Calculated properties

Q: What does HSE06 ΔSCF on r²SCAN+rVV10 geometries give for an N atom (in C9H24HfN3; bonded to 2 C and Hf; one of 3 alike) of the adsorbed product of the step N-H* + Hf(NEtMe)4 → N-Hf(NEtMe)3* + HNEtMe on AlN(10-10) with coadsorbed NH<sub>2</sub> and H, one on each first-layer Al and N atom, respectively (1.08 nm⁻² coverage) (remark: its lab check passed, but had no case like this; the product may have lower forms)?
A: The N 1s BE (vs. E<sub>vac</sub> of the adsorbate-free surface, one-point calibration to experiment) is 401.24 eV and the binding energy offset of the nitrogen 1s photoemission peak from the substrate's own peak is 0.31 eV.